{"compound": "Ni3TeO6", "space_group": "P21/c, No. 14", "method": "r2SCAN+U", "average volume of nickel atoms by Bader partitioning [Å^3]": 9.2, "average volume of tellurium atoms by Bader partitioning [Å^3]": 8.4, "average volume of oxygen atoms by Bader partitioning [Å^3]": 11.2}
{"compound": "TiPt2Al2", "space_group": "Pmmn", "method": "r2SCAN meta-GGA", "average volume of titanium atoms by Bader partitioning [Å^3]": 9.8, "average volume of platinum atoms by Bader partitioning [Å^3]": 29.6, "average volume of aluminum atoms by Bader partitioning [Å^3]": 7.0}
{"compound": "Y5Si4", "space_group": "P21/c, No. 14", "method": "r2SCAN meta-GGA", "average volume of yttrium atoms by Bader partitioning [Å^3]": 17.0, "average volume of silicon atoms by Bader partitioning [Å^3]": 31.7}
{"compound": "Ba7Bi3N2", "space_group": "Cmmm, No. 65", "method": "r2SCAN+rVV10", "average volume of barium atoms by Bader partitioning [Å^3]": 29.1, "average volume of bismuth atoms by Bader partitioning [Å^3]": 57.1, "average volume of nitrogen atoms by Bader partitioning [Å^3]": 18.9}
{"compound": "Mg6IrAg3", "space_group": "P21/m, No. 11", "method": "r2SCAN meta-GGA", "average volume of magnesium atoms by Bader partitioning [Å^3]": 6.5, "average volume of iridium atoms by Bader partitioning [Å^3]": 41.8, "average volume of silver atoms by Bader partitioning [Å^3]": 32.4}
{"compound": "PtBi3", "space_group": "P21/m, No. 11", "method": "r2SCAN+rVV10", "average volume of platinum atoms by Bader partitioning [Å^3]": 23.2, "average volume of bismuth atoms by Bader partitioning [Å^3]": 29.3}
{"compound": "YPd14Sb", "space_group": "P4/mmm, No. 123", "method": "r2SCAN meta-GGA", "average volume of yttrium atoms by Bader partitioning [Å^3]": 12.6, "average volume of palladium atoms by Bader partitioning [Å^3]": 15.9, "average volume of antimony atoms by Bader partitioning [Å^3]": 16.9}
{"compound": "Ca3LaP3", "space_group": "P213, No. 198", "method": "r2SCAN meta-GGA", "average volume of calcium atoms by Bader partitioning [Å^3]": 14.3, "average volume of lanthanum atoms by Bader partitioning [Å^3]": 22.6, "average volume of phosphorus atoms by Bader partitioning [Å^3]": 35.8}
{"compound": "aragonite-type LaBO3", "method": "r2SCAN meta-GGA", "average volume of lanthanum atoms by Bader partitioning [Å^3]": 17.9, "average volume of boron atoms by Bader partitioning [Å^3]": 1.5, "average volume of oxygen atoms by Bader partitioning [Å^3]": 14.2}
{"compound": "Hf3RuGa3", "space_group": "Cmcm", "method": "r2SCAN meta-GGA", "average volume of hafnium atoms by Bader partitioning [Å^3]": 15.5, "average volume of ruthenium atoms by Bader partitioning [Å^3]": 21.0, "average volume of gallium atoms by Bader partitioning [Å^3]": 18.4}
{"compound": "SrMgAl", "space_group": "C2/m, No. 12", "method": "r2SCAN meta-GGA", "average volume of strontium atoms by Bader partitioning [Å^3]": 22.7, "average volume of magnesium atoms by Bader partitioning [Å^3]": 18.6, "average volume of aluminum atoms by Bader partitioning [Å^3]": 45.6}
{"compound": "TbPO4", "space_group": "P21/c, No. 14", "method": "r2SCAN meta-GGA", "average volume of terbium atoms by Bader partitioning [Å^3]": 13.4, "average volume of phosphorus atoms by Bader partitioning [Å^3]": 2.7, "average volume of oxygen atoms by Bader partitioning [Å^3]": 13.1}